Simulation summary

According to r2SCAN+rVV10, NO/Ge(100)-(2×1) with OH and H on opposite ends of each dimer and every OH on the same side of the row (molecularly adsorbed at 0.78 per nm²) (remark: at best metastable, as a reacted form is lower in r2SCAN+rVV10) has a closest nonbonded contact between adsorbate N and surface O of 2.72 Å and a largest-magnitude change in N-O bond length on adsorption (signed) of 0.001 Å.